Calculated properties

Compound & Method & per-defect segregation energy [eV] & Grain-boundary free volume [Å] & Specific resistance [fΩ m²] \\
\hline
Σ5(210) boundary in Rh with co-segregated B (interstitial position 1) and P (open substitutional position) & DFT (r2SCAN) & -1.27 & 1.41 & 0.7448 \\